Computed values

With r2SCAN meta-GGA, we obtain for WNi₉Sn₂ (P4/mmm) a permittivity at 633 nm (ε1) of -7.1 and a permittivity at 633 nm (ε2) of 24.

With r2SCAN meta-GGA, we obtain for La₂Pt₄B (P2₁/m) a permittivity at 633 nm (ε1) of 0.49 and a permittivity at 633 nm (ε2) of 15.